DFT results

- GePtS [P2$_1$3]: r2SCAN formation enthalpy -0.66 eV atom⁻¹
- Lu6(BO3)4(CO3)2(C2O4) [P21/c], compare: mixture: RPBE E$_g$ (RPBE) 3.59 eV
- Rb2WMo2O10 [P212121]: r2SCAN magnetic moment 0.00 μB/atom
- Cs3NbO4 [I-42m], no spin: r2SCAN formation enthalpy -2.33 eV atom⁻¹